First-principles data

According to DFT-r2SCAN, a (110)-oriented MgIn3 surface in #221 (top layer a half layer of MgIn, then 2 In) has a vertical relaxation of surface magnesium (negative towards the centre of the slab) of -0.48 Å and a vertical relaxation of surface indium (negative towards the centre of the slab) of -0.18 Å.

At the DFT-r2SCAN level, a (001)-oriented LiMgInMo3O12 surface in #2 (top layer 3 O, then In) shows a vertical relaxation of surface oxygen (negative towards the centre of the slab) of -0.02 Å.

At the DFT-r2SCAN level, a (100)-oriented Hg2Ge2AsP3 surface in #5 (top layer a half layer of P, then HgGe) shows a vertical relaxation of surface phosphorus (negative towards the centre of the slab) of 0.10 Å.

At the DFT-r2SCAN level, a (001)-oriented Ca3CrN3 surface in #63 (top layer Ca3CrN3, then Ca3CrN3) shows a vertical relaxation of surface calcium (negative towards the centre of the slab) of -0.01 Å, a vertical relaxation of surface chromium (negative towards the centre of the slab) of -0.05 Å and a vertical relaxation of surface nitrogen (negative towards the centre of the slab) of -0.07 Å.

According to DFT-r2SCAN, the (111) surface of MgVN2 in P2/c (ending in MgVN2 over MgVN2) has a vertical relaxation of surface nitrogen (negative towards the centre of the slab) of 0.02 Å and a vertical relaxation of surface magnesium (negative towards the centre of the slab) of 0.03 Å.

According to DFT-r2SCAN, the (101) surface of Cs2CrO4 (cesium chromate) in #62 (top layer O, then O) has a vertical relaxation of surface oxygen (negative towards the centre of the slab) of -0.26 Å.

At the DFT-r2SCAN level, the (100) surface of K2MoO4 in C2/m (ending in K over O, 2 O, K and MoO) shows a vertical relaxation of surface potassium (negative towards the centre of the slab) of -0.19 Å.

According to DFT-r2SCAN, a (0001)-oriented NiRh3Ga2 surface in #164 (top layer a half layer of Rh, then Ga) has a vertical relaxation of surface rhodium (negative towards the centre of the slab) of -0.31 Å.

At the DFT-r2SCAN level, a (114)-oriented α-MgPd3 surface (top layer MgPd3, then MgPd3) shows a vertical relaxation of surface magnesium (negative towards the centre of the slab) of -0.02 Å and a vertical relaxation of surface palladium (negative towards the centre of the slab) of -0.03 Å.

At the r²SCAN+rVV10 level, a (010)-oriented Ge4TeSe3 surface in #31 (top layer 2 Ge, then 2 Se) shows a vertical relaxation of surface germanium (negative towards the centre of the slab) of -0.48 Å.

According to DFT-r2SCAN, a (110)-oriented Sr2Pd2In surface in #15 (top layer a half layer of Sr, then Pd) has a vertical relaxation of surface strontium (negative towards the centre of the slab) of -0.18 Å.

At the DFT-r2SCAN level, a (100)-oriented Zr4GeP surface in #124 (top layer a half layer of P, then Zr) shows a vertical relaxation of surface phosphorus (negative towards the centre of the slab) of -0.25 Å.

According to DFT-r2SCAN, a (001)-oriented SrPt2Al2 surface in #139 (top layer a half layer of Sr, then Pt) has a vertical relaxation of surface strontium (negative towards the centre of the slab) of -0.12 Å.

According to DFT-r2SCAN, a (211)-oriented A15 Zr3Sn surface in #223 (top layer Zr, then ZrSn) has a vertical relaxation of surface zirconium (negative towards the centre of the slab) of -0.24 Å.

According to r²SCAN+U+rVV10, a (001)-oriented MnMoTeO6 surface in #18 (top layer 2 O, then Mo) has a vertical relaxation of surface oxygen (negative towards the centre of the slab) of -0.01 Å.

According to DFT-r2SCAN, a (110)-oriented half-Heusler ErPtBi surface (top layer ErPtBi, then ErPtBi) has a vertical relaxation of surface erbium (negative towards the centre of the slab) of -0.11 Å, a vertical relaxation of surface platinum (negative towards the centre of the slab) of -0.21 Å and a vertical relaxation of surface bismuth (negative towards the centre of the slab) of 0.23 Å.

At the r²SCAN+rVV10 level, a (2-10)-oriented C18H16CdN14O2 surface in #2 (top layer H, then H3N) shows a vertical relaxation of surface hydrogen (negative towards the centre of the slab) of 0.19 Å.

At the DFT-r2SCAN level, a (111)-oriented cubic beryllium nitride surface (top layer 3 Be, then 3 Be and 6 Be) shows a vertical relaxation of surface beryllium (negative towards the centre of the slab) of -0.23 Å.

At the DFT-r2SCAN level, a (110)-oriented Tb3Tl5 surface in #63 (top layer a half layer of Tl, then Tl) shows a vertical relaxation of surface thallium (negative towards the centre of the slab) of 0.23 Å.

At the r²SCAN+rVV10 level, the (001) surface of Ba2SiP2 in P21/c (ending in Si over Ba) shows a vertical relaxation of surface silicon (negative towards the centre of the slab) of -0.40 Å.

According to r²SCAN+U, a (10-2)-oriented Tutton salt Cs2Mn(SO4)2·6H2O surface (top layer H, then H and H) has a vertical relaxation of surface hydrogen (negative towards the centre of the slab) of -1.09 Å.

At the r²SCAN+rVV10 level, the (100) surface of K2AuSb in Cmcm (ending in K over AuSb) shows a vertical relaxation of surface potassium (negative towards the centre of the slab) of -0.08 Å.

According to r²SCAN+U, the (001) surface of Sr2Ni(SeO3)3 in P-1 (ending in O over Se, O, O and O) has a vertical relaxation of surface oxygen (negative towards the centre of the slab) of -1.00 Å.

At the r²SCAN+rVV10 level, the (10-1) surface of Ti2Te3 in P21/m (ending in Te over Te and TiTe) shows a vertical relaxation of surface tellurium (negative towards the centre of the slab) of -0.01 Å.